DFT results

crystal	space group	case	functional	result
ordered Zr0.5Ti0.5Ni2Si2	Cmmm, no. 65	-	MS-B86bl	density of states within about 0.4 eV of the Fermi energy 0.643 states/eV per atom; ZrNi2Si2–TiNi2Si2 mixing energy (I4/mmm endmembers as reference) 9.171 meV/atom
Ga3MgCa	I-4m2, no. 119	-	HSE	density of states within about 0.2 eV of the Fermi energy 0.195 states/eV per atom
TiSiO4	Pnc2	-	rMS-RPBEl	effective mass of electrons 2.33 m_e
ordered SnS1.5Se0.5	Ima2, no. 46	-3% biaxial strain in the (001) plane, other dimensions held	r²SCAN	E_strained − E_unstrained 15.73 meV/atom; mean in-plane stress σ_∥ (positive = tensile) -3.657 GPa
InNa3I2Cl4	P-1, no. 2	+1% biaxial strain in the (001) plane	DD-r²SCANH	calculated electronic band gap 4.67 eV
NiYB2	Amm2, no. 38	+2.25% uniaxial strain along [100]	SCAN+rVV10	cell volume per atom 13.7 A^3/atom
Au2SiSe3	Cc, no. 9	-	r²SCAN	harmonic mean of the directional hole effective masses 0.641 m_e
ordered In0.25Al0.75S	P63mc, no. 186	-	r²SCAN+D3(BJ)	E_f -0.97 eV atom⁻¹